Computed values

| Crystal | Symmetry | System | Theory | Remark | Highest-frequency Γ mode without LO–TO splitting [cm^-1] |
|---|---|---|---|---|---|
| TaPdGe | P4/nmm | - | PET-OMAD-S (machine-learned potential) | without LO-TO splitting | 229 |
| CdSnS₂ | R3m | +1.5% strain along [11̄00], no Poisson relaxation | PBE+D3(BJ) | without LO-TO splitting | 298 |